Calculated properties

[MACE-MPA-0 (machine-learned potential)] Ni2CuAg [F-43m]: C11 = 122.9 GPa, C12 = 141.1 GPa, C44 = 78.39 GPa
[PET-OMat-S (machine-learned potential)] Fe2CoNi [R3m]: C11 = 221.2 GPa, C12 = 129.9 GPa, C13 = 65.06 GPa, C33 = 235.4 GPa, C44 = -29.15 GPa
[DFT (PBE)] SrSnN2 [P4/nmm, no. 129] (remark: doubtful: the cell is unstable against strain in DFT): C11 = 109.1 GPa, C12 = 142.9 GPa, C13 = 50.46 GPa, C33 = 174.8 GPa, C44 = 43.98 GPa
[GFN1-xTB (tight binding)] CSi5N8 [R-3m]: C11 = 416.6 GPa, C12 = 249.0 GPa, C13 = 123.0 GPa, C33 = 566.7 GPa, C44 = -404.6 GPa
[PET-OMat-S (machine-learned potential)] Li4BiH4 [I4/m, no. 87] (remark: doubtful: it relaxed to a cell whose proportions differ from the given one's by over 8%): C11 = 16.44 GPa, C12 = 41.16 GPa, C13 = 25.39 GPa, C33 = 62.64 GPa, C44 = 19.04 GPa
[DFT (PBE)] sulfur [P3221, no. 154] (remark: doubtful: the cell is unstable against strain in DFT): C11 = -0.55 GPa, C12 = -4.77 GPa, C13 = 0.81 GPa, C33 = 94.79 GPa, C44 = 2.43 GPa, G_Hill = 4.10 GPa; vs experiment: S (amorphous, glassy): shear modulus = 2.1 GPa (273 K)
[MACE-MPA-0 (machine-learned potential)] NiAu2Sn [F-43m, no. 216]: C11 = 114.0 GPa, C12 = 126.0 GPa, C44 = 21.26 GPa
[PET-OMat-S (machine-learned potential)] Ni2VSb [Fm-3m, no. 225], in the unit cell of Ni2MnSb: C11 = 133.1 GPa, C12 = 158.7 GPa, C44 = 62.86 GPa
[PET-OMat-S (machine-learned potential)] Al2Pb [Fm-3m, no. 225] (remark: doubtful: the cell is unstable against strain in DFT): C11 = 31.56 GPa, C12 = 41.37 GPa, C44 = -13.69 GPa
[PET-MAD-S 1.6 (machine-learned potential)] Ag2FCl [P4/mmm, no. 123]: C11 = 58.56 GPa, C12 = 56.78 GPa, C13 = 44.06 GPa, C33 = 109.1 GPa, C44 = -1.46 GPa
[MACE-MPA-0 (machine-learned potential)] RuMo2Al [Fm-3m, no. 225] (remark: doubtful: the cell is unstable against strain in DFT): C11 = 86.88 GPa, C12 = 228.2 GPa, C44 = 58.03 GPa
[MACE-MPA-0 (machine-learned potential)] Au6InSn [P4/mmm, no. 123]: C11 = 111.9 GPa, C12 = 96.38 GPa, C13 = 96.46 GPa, C33 = 111.3 GPa, C44 = -0.95 GPa
[PET-OMat-S (machine-learned potential)] zinc-blende copper(I) fluoride: C11 = 63.83 GPa, C12 = 68.25 GPa, C44 = -66.10 GPa
[PET-MAD-S 1.6 (machine-learned potential)] Li4BN2Cl [P4/mmm]: C11 = 63.05 GPa, C12 = 44.57 GPa, C13 = -0.03 GPa, C33 = 0.34 GPa, C44 = 0.06 GPa
[MACE-MPA-0 (machine-learned potential)] Ca3TiCAs2 [P-6m2, no. 187]: C11 = 20.34 GPa, C12 = 62.55 GPa, C13 = 34.30 GPa, C33 = 82.97 GPa, C44 = 6.77 GPa
[SevenNet-0 (machine-learned potential)] Au2AgSn [Fm-3m]: C11 = 75.03 GPa, C12 = 83.87 GPa, C44 = 11.29 GPa
[SevenNet-0 (machine-learned potential)] Pt2Sb3 [P63/mmc, no. 194]: C11 = 62.29 GPa, C12 = 136.6 GPa, C13 = 75.98 GPa, C33 = 120.6 GPa, C44 = -0.20 GPa
[MACE-MPA-0 (machine-learned potential)] face-centered cubic tantalum (remark: doubtful: the cell is unstable against strain in DFT): C11 = 85.86 GPa, C12 = 230.7 GPa, C44 = -9.11 GPa
[PET-OMAD-S (machine-learned potential)] MgPtAgGa [F-43m, no. 216]: C11 = 107.4 GPa, C12 = 125.4 GPa, C44 = 47.02 GPa
[MACE-MPA-0 (machine-learned potential)] AlSiGeNbO8 [I-4m2, no. 119]: C11 = 300.0 GPa, C12 = 155.3 GPa, C13 = 147.9 GPa, C33 = 404.5 GPa, C44 = -36.10 GPa
[DFT (PBEsol)] IrAl2 [I4/mmm, no. 139] (remark: doubtful: the cell is unstable against strain in DFT): C11 = 160.1 GPa, C12 = 256.7 GPa, C13 = 121.5 GPa, C33 = 361.6 GPa, C44 = 144.2 GPa
[PET-OMAD-S (machine-learned potential)] AgInSn [F-43m]: C11 = 47.27 GPa, C12 = 57.07 GPa, C44 = -8.86 GPa
[DFT (PBEsol)] AlB2-type calcium disilicide (remark: doubtful: the cell is unstable against strain in DFT): C11 = 84.39 GPa, C12 = 98.30 GPa, C13 = 30.46 GPa, C33 = 81.22 GPa, C44 = 45.29 GPa
[DFT (LDA)] LaAlPAs [P3m1]: C11 = 71.18 GPa, C12 = 33.31 GPa, C13 = 40.80 GPa, C33 = 117.4 GPa, C44 = -34.39 GPa